Computed values

At the rev-vdW-DF2 level, CH$_3$C(CH$_2$)(O)C(CH)CH$_2$ adsorbed on the Ru(10$\bar{1}$1) surface shows a shortest bond from adsorbate C to surface Ru of 2.03 Å, a shortest bond from adsorbate O to surface Ru of 2.04 Å, a longest C-C bond length within the adsorbate of 1.54 Å and a C-O bond length within the adsorbate of 1.46 Å.